When Y2Se3 in Pnma is calculated with HSE06, the calculated band gap is 1.13 eV.

When SrZrSb in #129 is calculated with r²SCAN (remark: the magnetic order is undecided), the magnetic moment is 0.00 μB per atom.